Computed values

Compound; Symmetry; Case; Method; Work function φ [eV]
NbCoSn; F-43m; (110) surface, 4.2 Å film; PBEsol; 4.4
3R-CuInO2 (10-10); -; 5.8 Å slab; r2SCAN; 5.7
fluorite-type lutetium dihydride (111); -; 5.8 Å slab; r2SCAN+D3(BJ); 2.7
MoSTe; P63mc; ultrathin sheet, 2-layer slab; r2SCAN+D3(BJ); 3.3
CaF2-type platinum dialuminide (111); -; 6.8 Å slab; PBEsol; 4.1
L21 AlNi2Nb (110); -; 4.2 Å slab; PBEsol; 4.6
FeB-type hafnium monosilicide (100); Pnma; 17.0 Å slab; PBE; 2.8
Nb2V2CN3; Cm; (010) surface, 6.1 Å film; r2SCAN; 3.8